DFT results

DFT (PBEsol) predicts that AlInSrGe₂ (space group P3m1, trigonal) has a formation energy of -0.3 eV per atom.
DFT-LDA gives La4Se3O (space group Pm-3m) a formation energy of -2.1 eV per atom.
DFT-LDA gives Rh₃V (space group Pm-3m, cubic) (+2.4% [001] uniaxial strain) a density of states within about 0.2 eV of the Fermi level of 0.604 states/eV per atom, a mean Fermi velocity of 4.843 10⁵ m/s, an energy relative to the unstrained cell of 8.059 meV/atom and a uniaxial stress, positive in tension of 8.089 GPa.
DFT (PBEsol) predicts that Heusler GaMnCo₂ (space group Fm-3m, cubic) (+1.5% [111] uniaxial strain) has a lowest optical phonon at the zone centre (negative if imaginary) of 222.1 cm⁻¹.